{"compound": "WTi5C4Si2", "space_group": "P3m1", "system": "Bi substituting for Si (next to 6 Ti), 1 in 8", "method": "TM", "remark": "doubtful: it includes the strain energy of another functional's geometry", "energy of substitution [eV]": 1.35}
{"compound": "NiAs-type IrSb", "system": "substitutional Pt impurity at the Ir site, on 1 of 24 sublattice sites", "method": "r²SCAN", "energy of substitution [eV]": -0.46}
{"compound": "TiMnCu4In2", "space_group": "P4/mmm", "system": "substitutional Zr impurity at the Ti site, on 1 of 4 sublattice sites", "method": "MACE-MPA-0 (machine-learned potential)", "energy of substitution [eV]": -0.29}
{"compound": "Pb3Sn2S3Se2", "space_group": "Cm", "system": "substitutional As impurity at the Se site (next to 6 Pb), on 1 of 6 sublattice sites", "method": "LDA", "remark": "doubtful: it includes the strain energy of another functional's geometry", "energy of substitution [eV]": 1.59}
{"compound": "MgYPd2", "space_group": "P4/mmm", "system": "substitutional Ag impurity at the Mg site, on 1 of 8 sublattice sites", "method": "r2SCAN+SOC", "remark": "doubtful: it includes the strain energy of another functional's geometry", "energy of substitution [eV]": 0.72}
{"compound": "rhombohedral Ba2BiTaO6", "system": "substitutional Li impurity at the Ta site, on 1 of 4 sublattice sites", "method": "r²SCAN", "energy of substitution [eV]": 8.40}
{"compound": "Cd2Hg2S3Se", "space_group": "Pm", "system": "substitutional P impurity at the Se site, on 1 of 4 sublattice sites", "method": "HSE06", "remark": "doubtful: it includes the strain energy of another functional's geometry", "energy of substitution [eV]": 2.13}
{"compound": "Cu2ZnSnS4", "space_group": "I-4", "system": "I substituting for S, 1 in 16", "method": "r2SCAN+D3(BJ)", "energy of substitution [eV]": 1.44}
{"compound": "Bi2Sb2S3Te3", "system": "substitutional Zr impurity at the Bi site in a sheet, on 1 of 4 sublattice sites", "method": "r2SCAN+rVV10", "remark": "doubtful: it includes the strain energy of another functional's geometry", "energy of substitution [eV]": -2.66}
{"compound": "MgSc4PdCu2", "space_group": "R-3m", "system": "substitutional In impurity at the Pd site, on 1 of 4 sublattice sites", "method": "HSE06", "remark": "doubtful: it includes the strain energy of another functional's geometry", "energy of substitution [eV]": 1.25}
{"compound": "Cs4KLiFe2F12", "space_group": "R-3m", "system": "substitutional Pb impurity at the Fe site, on 1 of 4 sublattice sites", "method": "PBEsol", "energy of substitution [eV]": 1.45}
{"compound": "D022 NbAl3", "system": "substitutional Hf impurity at the Al site (site 1 of 2), on 1 of 27 sublattice sites", "method": "r²SCAN", "energy of substitution [eV]": 0.93}